A substitutional Ge impurity at the C site (Ge_C) in CuC2N3 (Cmcm, #63) (1/12 substitution) was studied in MS0 (remark: doubtful: it includes the strain energy of another functional's geometry), where its energy of substitution equals 1.58 eV.
A neutral Pd-on-Mo antisite (Pd_Mo) in palladium molybdenum phosphide PdMoP2 (P63/mmc, #194) (supercell of 32 atoms) was studied in PBEsol, where its DOS near EF (about ±0.4 eV) equals 0.395 states/eV per atom.
A (001) slab of intermetallic TiV3 (Cmcm, #63) (10.5-Å-thick slab) was studied in r2SCAN, where its E_vac − EF equals 4.57 eV.
Within SOGGA, neutral interstitial H (H_i) in intermetallic Zr4V4RuNi3 (Amm2, #38) (supercell of 36 atoms) is found to have a DOS near EF (about ±0.4 eV) of 1.078 states/eV per atom.
A substitutional S impurity at the Se site (S_Se) in ordered Mg0.25Hg0.75Se0.5Te0.5 (Cmm2, #35) (1/8 substitution) was studied in GW (G0W0 from r2SCAN), where its calculated max. energy gap near EF equals 0.433 eV and its calculated E_gap (HOMO-LUMO) equals 0.433 eV.
Within HSE06, a substitutional K impurity at the Cs site (K_Cs) in cesium thallium indium iodide CsTlIn2I4 (P2/m, #10) (1/4 substitution) is found to have a calculated max. energy gap near EF of 2.743 eV and a calculated E_gap (HOMO-LUMO) of 2.743 eV.
Within r2SCAN, a (110) slab of intermetallic La5YAg4 (P4/mmm, #123) (7.9-Å-thick slab) is found to have an average nearest-neighbor distance of 3.222 angstrom, a height difference between the highest and lowest nuclei in the film of 5.548 angstrom and a shortest interatomic distance d_min of 3.127 angstrom.
A (100) slab of potassium sodium iodide K2NaI3 (Immm, #71) (4.8-Å-thick slab) was studied in HSE06, where its surface energy σ equals 0.13 J/m2.
A neutral Y-on-Sn antisite in La3Y2Sn3 (P63/mcm) (32-atom cell, from the pure elements) was studied in SCAN+rVV10 (remark: doubtful: it includes the strain energy of another functional's geometry), where its formation enthalpy equals 2.97 eV.
A substitutional Si impurity at the As site (Si_As) in Ag3AsSe4 (P-43m, #215) (1/4 substitution) was studied in MS-PBEl, where its DOS near EF (about ±0.4 eV) equals 0.425 states/eV per atom.
Within r2SCAN, a (110) slab of intermetallic Ti2Pd2GaBi (I-42d, #122) (4.3-Å-thick slab) is found to have an electron affinity (EA) of 4.17 eV.
Within r2SCAN+rVV10, Co9PdB4P2 (Cmme, #67) (middle dopant–dopant configuration) (remark: doubtful: it includes the strain energy of another functional's geometry) is found to have an E(pair) − E(isolated defects) of -0.087 eV.
Within PBEsol, a (101) slab of K2MnCl4Br2 (I4/mmm, #139) (11.3-Å-thick slab) is found to have a maximum local spin moment of 2.825 μ_B.
Within HSE06, a substitutional Co impurity at the Nb site (Co_Nb) in delta′-NbN (1/24 substitution) is found to have a DOS near EF (about ±0.4 eV) of 0.143 states/eV per atom, a degree of spin polarisation around EF of 6.33 %, a net spin magnetisation per cell of 2.968 μ_B and a maximum local spin moment of 2.318 μ_B.
Within BLYP, intermetallic PdAg (P-6m2, #187) (remark: doubtful: it includes the strain energy of another functional's geometry) is found to have a formation enthalpy of 0.00 eV/atom.
Within r2SCAN, neutral interstitial B (B_i) in intermetallic NbMnAu2 (P4/mmm, #123) (supercell of 32 atoms) is found to have a DOS near EF (about ±0.4 eV) of 0.572 states/eV per atom, a net spin magnetisation per cell of 0.000 μ_B and a maximum local spin moment of 4.048 μ_B.